Computed values

compound & case & method & remark & energy of reaction per attached molecule starting from the unfunctionalised substrate and the gas (negative if downhill) [eV] \\
\hline
clean Cu(111) & ordered monolayer of the carboxylic acid C9H18O2 (R-COOH → RCOO* + ½ H2, R = octyl), 5.21 molecules per nm², 2 per cell & optB88-vdW on rev-vdW-DF2 geometries & not checked against measurements & -1.58 \\